First-principles data

r²SCAN gives interstitial He in Ti5Si3 (P63/mcm) (under 1 bar of He, if no compound forms) (remark: not checked against measurements) a log10 of the helium solubility (atoms per host atom) at 100 °C of -38.0, a log10 of the helium solubility (atoms per host atom) at 400 °C of -24.2 and a log10 of the helium solubility (atoms per host atom) at 800 °C of -17.7.
RPBE on rescaled r2SCAN geometries predicts that a He_{i} center in Mo3Al (No. 223) (in equilibrium with helium at 1 bar, assuming no compound precipitates) (remark: not checked against measurements) has a log10 of the helium solubility (atoms per host atom) at 100 °C of -76.2, a log10 of the helium solubility (atoms per host atom) at 400 °C of -45.0 and a log10 of the helium solubility (atoms per host atom) at 800 °C of -30.4.
PBEsol on rescaled r2SCAN geometries predicts that a He_{i} center in NiAl (No. 221) (in equilibrium with helium at 1 bar, assuming no compound precipitates) (remark: not checked against measurements) has a log10 of the helium solubility (atoms per host atom) at 100 °C of -69.1, a log10 of the helium solubility (atoms per host atom) at 400 °C of -40.7 and a log10 of the helium solubility (atoms per host atom) at 800 °C of -27.6.